monoclinic AlCu in C2/m, monoclinic, F(i) center, one Cu displaced off-site, unit-cell angle β = 125°; r2SCAN; defect relaxation volume (240-site supercell) 11.8 Å^3; separation between the defect atom and its nearest Al neighbour 1.89 Å; Q_Bader(F), defect atom -1.06 e
Pca2_1 ZrO2 (010) slab in vacuum (5 cation layers), uncapped clean surfaces, c-axis polar; r2SCAN+rVV10 (remark: not checked against measurements; it may have no barrier to the lower form; only metastable); relative energy (vs. this slab's lowest-energy structure found) 139 meV per cation; abs(E_vac(top face) − E_vac(bottom face)) 0.13 eV
zinc-blende GaAs in F-43m, Se on As's site next to a vacancy of As, net spin 0 μB at charge +2 and 1 μB at charge +1; HISS (remark: one charge is never the lowest (negative U); the pair isn't bound at some charges; this method missed its lab check); (+1/+2) thermodynamic transition level above the valence band edge 0.83 eV; (+1/+2) thermodynamic transition level below the conduction band edge 0.89 eV
isolated C adatom on Au(100); PBEsol (remark: not checked against measurements); adatom adsorption energy, E_ads = E(slab+atom) − E(slab) − E(atom) -5.427 eV